First-principles data

r²SCAN run on Ca3MgO4 (Pmmm), Au substituting for Mg, 1 in 4 finished: total spin magnetic moment of the cell = 1 μ_B, max. atomic spin moment ms = 0.472 μ_B
rev-vdW-DF2 run on SnPtS₃Te (P3m1) finished: a = 3.667 Å, lattice constant c = 11.75 Å
HSE06 run on ordered Hg₀.₂₅Zn₀.₇₅S₀.₆₂₅Se₀.₃₇₅ (R3m), substitutional arsenic impurity at the selenium site (site 1 of 3), on 1 of 9 sublattice sites finished: calculated widest band gap in the vicinity of the Fermi level = 0.683 eV, calculated HOMO-LUMO gap = 0.000 eV
r2SCAN+SOC run on LaRu₂GeP(100) surface (I4mm), 4.1 Å thick film finished: surface energy γ = 1.80 J/m²
r²SCAN run on Ru₂Ni(001) surface (Cmcm), 8.4 Å thick film finished: mean density of states in a window of roughly ±0.2 eV centred on EF = 1.021 states/eV per atom
LDA run on YSc2Sb3 (I4/mmm), (100) surface, 6.3 Å film (remark: doubtful) finished: mean density of states in a window of roughly ±0.2 eV centred on EF = 0.552 states/eV per atom
PBEsol run on Ga3AlPSb3 (Amm2), Ge substituting for Sb (next to 4 Ga), 1 in 12 finished: substitution energy = 0.38 eV
rev-vdW-DF2 run on Ni2Si (Pmmn), (010) surface, 3.8 Å film finished: mean density of states in a window of roughly ±0.2 eV centred on EF = 1.002 states/eV per atom
r2SCAN+D3(BJ) run on cinnabar (HgS) (P3221), Sn substituting for S, 1 in 12 finished: substitution energy = 1.92 eV
MACE-MPA-0 (machine-learned potential) run on Sc5MnCu4 (P4/mmm), (101) surface, 12.5 Å film finished: surface energy γ = 1.45 J/m²
r²SCAN run on Mg₃Cd₂Zn₂O₇ (Cm), neutral cadmium on the zinc site (site 2 of 2), 42-atom simulation cell finished: mean outward NN displacement Δr around the defect = 0.190 Å, greatest distance moved by any host atom = 0.245 Å
LDA run on Sb6S4Te5 (Cm) (remark: doubtful: the gap is so narrow that the bands may be inverted) finished: average electron effective mass = 0.17 m_e